First-principles data

## zinc-blende AlP (F-43m), Si at an interstitial site
DD-RSH-CAM results
distance from the Si atom to its nearest neighbour, Al (charge +2): 2.57 Å
distance from the Si atom to its nearest neighbour, P (charge +1): 2.26 Å
distance from the Si atom to its nearest neighbour, P (charge 0): 2.27 Å